DFT results

formula & space group & case & method & remark & result \\
\hline
berndtite (stannic sulfide) & P-3m1 & uniaxially strained by +1% along [1-100] & PBE+D3(BJ) & - & mean transverse normal strain -0.277 % \\
B3N2P & Imm2 & +4.5% shear strain between [001] and [100] & HSE06@PBE & - & calculated Eg 1.7 eV \\
In3GaTe2Se2 & P3m1 & -3.6% biaxial strain in the (0001) plane & PBE+D3(BJ) & - & length of lattice vector a 3.967 Å; length of lattice vector c 17.27 Å; calculated density 5.836 g/cm3; nearest-neighbor distance averaged over all atoms 2.668 Å; smallest first-neighbour distance of indium 2.616 Å; largest In–ligand distance in the first coordination shell 2.790 Å \\
monoclinic ZnNiO2 & Cm & - & SCAN & not the ground state & net magnetic moment μ 0.0 μB/atom \\